Calculated properties

CH2CHOH adsorbed on the W (110) facet | rev-vdW-DF2 | shortest bond from adsorbate C to surface W: 2.17 Å | shortest bond from adsorbate H to surface W: 2.06 Å | shortest bond from adsorbate O to surface W: 2.27 Å | longest C-H bond length within the adsorbate: 1.16 Å | C-C bond length within the adsorbate: 1.51 Å | C-O bond length within the adsorbate: 1.48 Å